Calculated properties

With PBEsol0, we obtain for trigonal Pb3SSe2 (space group P-3m1, #164) a calculated bandgap energy of 1.19 eV.
Calculations on cubic Fe (space group Fm-3m, #225) with rMS-RPBEl (remark: doubtful) yield a largest local spin magnetic moment μ_spin of 2.708 μ_B. As measured, Fe (γ (fcc), Fm-3m) has an ordered moment of 0.7 μB (for Fe, approximate, metastable γ-Fe at low temperature).